{"compound": "amorphous In41Sn36Ga23 oxide", "method": "r2SCAN+rVV10", "remark": "a learned potential made the glass", "mean Born charge of Ga [e]": 3.02, "mean Born charge of In [e]": 3.34, "mean Born charge of O [e]": -2.08, "mean Born charge of Sn [e]": 4.00}
{"compound": "amorphous 74ZnO·19SnO2·7GeO2", "method": "r2SCAN+rVV10", "remark": "a learned potential made the glass", "mass density ρm [g/cc]": 5.716, "Young's modulus [GPa]": 93.937, "average coordination number of the cations": 4.550, "average bond length [Å]": 1.993, "formation energy [eV per atom]": -1.619}
{"compound": "amorphous 21.9In2O3·38.7MgO·32.3ZnO·7.1Ga2O3", "method": "r2SCAN+rVV10", "remark": "a learned potential made the glass", "electronic dielectric constant": 3.90, "static dielectric constant": 14.6}
{"compound": "amorphous 60.8HfO2·13.9Nb2O5·12.7La2O3·12.7TiO2", "method": "r2SCAN+rVV10", "remark": "a learned potential made the glass", "electronic dielectric constant": 4.55, "static dielectric constant": 23.9}
{"compound": "a-Al50N50", "system": "Al-site vacancy (V_Al)", "method": "HSE", "remark": "this method missed its lab check in oxides; a learned potential made the glass", "standard deviation over sites of the vertical charge transition level above the VBM, charge -2 to -3 [eV]": 0.35, "standard deviation over sites of the vertical charge transition level above the VBM, charge -3 to -2 [eV]": 0.27}
{"compound": "amorphous 78.4SnO2·18.6MgO·3.1Ga2O3", "method": "r2SCAN+rVV10", "remark": "a learned potential made the glass; this method failed its lab check; its conductivities tend to be low", "Allen–Feldman (AF) thermal conductivity at room temperature [W/m·K]": 0.831, "thermal diffusivity α at room temperature [mm²/s]": 0.334}
{"compound": "a-Ge19Te81", "method": "r2SCAN+rVV10", "remark": "a learned potential made the glass; this method failed its lab check; its conductivities tend to be low", "Allen–Feldman (AF) thermal conductivity at room temperature [W/m·K]": 0.131, "thermal diffusivity α at room temperature [mm²/s]": 0.115}
{"compound": "amorphous 61.1HfO2·21.5Y2O3·17.4Al2O3", "method": "r2SCAN+rVV10", "remark": "a learned potential made the glass; this method failed its lab check; its conductivities tend to be low", "Allen–Feldman (AF) thermal conductivity at room temperature [W/m·K]": 0.842, "thermal diffusivity α at room temperature [mm²/s]": 0.344}
{"compound": "amorphous Ge37Sb14Te49", "method": "r2SCAN+rVV10", "remark": "a learned potential made the glass; this method failed its lab check; its conductivities tend to be low", "κAF(100 K) [W/m·K]": 0.149, "κAF(150 K) [W/m·K]": 0.155, "κAF(200 K) [W/m·K]": 0.158, "κAF(250 K) [W/m·K]": 0.159, "κAF(400 K) [W/m·K]": 0.160, "κAF(500 K) [W/m·K]": 0.161}
{"compound": "amorphous 56SiO2·36GeO2·8CaO", "method": "r2SCAN+rVV10", "remark": "a learned potential made the glass", "mean Born charge of Ca [e]": 2.35, "mean Born charge of Ge [e]": 3.25, "mean Born charge of O [e]": -1.66, "mean Born charge of Si [e]": 3.26}
{"compound": "amorphous 83Ta2O5·17Al2O3", "method": "r2SCAN+rVV10", "remark": "a learned potential made the glass", "harmonic specific heat at 100 K [J/(g K)]": 0.132, "harmonic specific heat at 150 K [J/(g K)]": 0.195, "harmonic specific heat at 200 K [J/(g K)]": 0.245, "harmonic specific heat at 250 K [J/(g K)]": 0.283, "harmonic specific heat at room temperature [J/(g K)]": 0.313, "harmonic specific heat at 400 K [J/(g K)]": 0.352}
{"compound": "amorphous In67Al33 oxide", "method": "r2SCAN+rVV10", "remark": "a learned potential made the glass", "dens. [g/cc]": 5.80}
{"compound": "a-Si0.62B0.28Ca0.1O0.573N0.791", "method": "r2SCAN+rVV10", "remark": "a learned potential made the glass", "mass density ρm [g/cc]": 2.583, "Young's modulus [GPa]": 130.399, "average coordination number of the cations": 3.899, "average bond length [Å]": 1.763, "formation energy [eV per atom]": -1.774}
{"compound": "amorphous 41.8Al2O3·50.7SiO2·7.5Y2O3", "method": "r2SCAN+rVV10", "remark": "a learned potential made the glass", "harmonic specific heat at 100 K [J/(g K)]": 0.232, "harmonic specific heat at 150 K [J/(g K)]": 0.382, "harmonic specific heat at 200 K [J/(g K)]": 0.511, "harmonic specific heat at 250 K [J/(g K)]": 0.617, "harmonic specific heat at room temperature [J/(g K)]": 0.703, "harmonic specific heat at 400 K [J/(g K)]": 0.826}
{"compound": "amorphous Si69Ti13B11Al7 oxide", "method": "r²SCAN", "remark": "a learned potential made the glass", "static dielectric constant": 5.018}
{"compound": "amorphous 42.5HfO2·32.4ZrO2·11.7La2O3·13.4MgO", "method": "r2SCAN+rVV10", "remark": "a learned potential made the glass", "electronic dielectric constant": 4.31, "static dielectric constant": 21.9}